Calculated properties

compound  space group  system  method  remark  result
rutile-type zirconia  -  neutral Zr vacancy defect (VZr), 24-atom host supercell, Zr-rich regime  PET-OMat-S (machine-learned potential)  -  E_form 16.61 eV
L1₁-ordered CuPt  -  -  PBE  -  heat of formation -0.16 eV atom⁻¹
ZnCuSSe  P3m1, No. 156  -  PBE+D4  doubtful: it includes the strain energy of another functional's geometry  heat of formation -0.44 eV atom⁻¹
magnesium germanium nitride  R3m, No. 160  (11-20)-oriented surface, film 8.0 angstroms in thickness  r²SCAN+D3(BJ)  -  ionization energy 5.12 eV
HfTi2N3  I4/mmm  -  PET-OMat-S (machine-learned potential)  -  frequency of the lowest Γ-point optical mode (negative values denote imaginary frequencies) 152.7 1/cm
Al2NP  R3m, No. 160  neutral P antisite on the Al site (PAl) (4-fold site), calculated in a cell of 28 atoms  PBEsol  -  total magnetization of the cell 0.062 Bohr magnetons; largest local spin magnetic moment μ_spin 0.001 Bohr magnetons
WAs2  C2/m  (100) surface, 8.0 Å film  PBE  -  electron work function 4.61 eV
TiWO4  Pmma, No. 51  -  r²SCAN  -  cell volume per atom 11.4 A^3/atom